{"formula": "Sn2PtCdO6", "sg": "No. 65", "xc": "HISS", "remark": "doubtful", "calculated bandgap energy [eV]": 1.11}
{"formula": "Zn3HgMgS5", "sg": "No. 160", "xc": "r2SCAN", "mean atomic volume [Å3/atom]": 21.4}
{"formula": "TaLuS4", "sg": "No. 15", "case": "uniaxial [001] strain of +1.5%, laterally clamped", "xc": "PBEsol", "minimum optical phonon frequency ω_min at the Γ point (imaginary modes negative) [cm^-1]": 69.38}
{"formula": "Bi2RuLiO6", "sg": "No. 146", "xc": "SevenNet-l3i5 (machine-learned potential)", "remark": "not the ground state", "Hill-averaged shear modulus G_H [GPa]": 30.40, "polycrystalline Young's modulus (Hill) [GPa]": 75.61, "C11 [GPa]": 122.1, "C12 [GPa]": 58.74, "C13 [GPa]": 15.46, "C33 [GPa]": 62.47}